According to PBEsol at r²SCAN's lattice, a complex of a substitutional S impurity and a substitutional O impurity in diamond (C) (charge +1, Cs symmetry, atom: the defect's O, with 2 C as neighbours) has an ωE (stiffest axis, all other atoms clamped) of 924 cm⁻¹.